DFT results

We ran r2SCAN+SOC on 2H-aluminium nitride and found that its spin splitting ΔEVB is 0.00 meV and its conduction-electron spin splitting is 0.00 meV.
When YScPt₂Sb₂ (space group Pm, no. 6) is calculated with r2SCAN+SOC, the spin splitting ΔEVB is 0.00 meV, the spin-splitting coefficient αVB is 0.06 eV Å, the conduction-electron spin splitting is 12 meV and the conduction-band spin-splitting constant α is 0.21 eV Å.